{"compound": "4H-SiC", "system": "pair made of a silicon-on-carbon antisite defect and vanadium substituting for silicon, 4H polytype, charge +1, on the C site with 4 Si at 1.89 Å and the Si site with 4 C at 1.88 to 1.89 Å, atom: V with 4 C at 1.91 to 2.37 Å and 4 Si at 2.29 to 2.63 Å, part of the defect", "method": "PBEsol ΔSCF on r2SCAN geometries", "remark": "such values missed their lab check, which had only other elements; less sure, as charge may have moved towards the hole", "core-level V 2p binding-energy shift (relative to vanadium (V, which isn't a vacancy) on Si's site at charge +1) [eV]": -0.79}
{"compound": "Sb-site-doped InSb (F-43m) with 2.3×10²⁰ Se atoms per cm³ (1.56% of that sublattice)", "system": "neutral dopants in a periodic supercell, lattice constants fixed at the undoped r2SCAN+rVV10 values, without SOC", "method": "TASK on r2SCAN geometries", "remark": "not checked against measurements; the Fermi level is uncertain; the sampled k-points may miss some valleys", "Fermi level above the conduction band edge [eV]": 0.948}
{"compound": "clean GaN(10-10)", "system": "reaction Ga(CH3)3(g) → Ga(CH3)2* + CH3* (dissociative adsorption; Ga(CH3)2 goes to the N atom and CH3 to the Ga atom) at two top atoms that face each other across a trough (bare Ga and bare N), 1.32 nm² cell", "method": "r2SCAN+rVV10", "Bader charge of the reacting N atom at the transition state [e]": -1.62, "Bader charge of the reacting C atom at the transition state [e]": -0.47}
{"compound": "elementary step SiI₂* → SiI* + I* at the Co/Si-terminated (110) surface of CoSi₂", "method": "RPBE//rev-vdW-DF2", "energy of the transition state relative to the gas-phase reactant [eV]": -1.47}
{"compound": "amorphous Ga-Zn oxide (Ga:Zn = 5:1)", "system": "Ga atom (bonded to 4 O; to 5 O without the defect; 3.37 Å from the defect) at an O vacancy with one H 2.9 Å away (charge -1; as H on metal; the missing O was bonded to 3 Ga; the metals nearest to the vacant site are Ga at 1.6 Å, Ga at 1.6 Å, Ga at 2.1 Å, Ga at 3.4 Å and Ga at 3.4 Å)", "method": "HSE06 on r2SCAN geometries", "remark": "such values missed their lab check; a learned potential made the glass; metals trap two of the electrons", "quadrupole coupling C_Q of ⁷¹Ga [MHz]": 17.0}
{"compound": "free-standing (101) slab of tetragonal (P42/nmc) ZrO₂ with 6 cation layers", "system": "indexed on a 3.6 × 3.6 × 5.2 Å cell, with 2 H2O taken up on each face, doped with 1 La for Zr and 1 interstitial H per 45 Å² cell, dopants in the second cation layer", "method": "r2SCAN+rVV10", "remark": "not checked against measurements", "solution energy (taking up hexagonal La2O3 and H2O and giving off monoclinic ZrO2) [eV per La]": -0.322}
{"compound": "amorphous Al₂O₃ layer between (001)-oriented TiN electrodes", "system": "Al atom (bonded to 1 N at 1.81 Å and 3 O at 1.81 to 1.84 Å; bonded to the added N; 3.6 Å into the amorphous Al2O3 from the electrode's outer plane) at N on O's site (2.1 Å into the amorphous Al2O3 from the electrode's outer plane) in a stack", "method": "r2SCAN", "remark": "one small model of the interface; the stack has a lower, rebuilt form", "Bader charge of Al (ground state) [e]": 2.56, "gain of electrons on the atom with a core hole (in the bands within about 1 eV of the Fermi level)": 0.02}
{"compound": "polar Pca2₁ ZrO₂ containing In on 6.25% of cation sites together with compensating O-site vacancies on 1.56% of O sites", "system": "epitaxially strained to the (001) plane of the polar phase at +2% biaxial strain, in its own lowest-energy orientation, single Zr₃₀In₂O₆₃ SQS", "method": "HSE06 on r2SCAN+rVV10 geometries", "remark": "not checked against measurements", "computed band gap (counting any defect levels) [eV]": 4.95}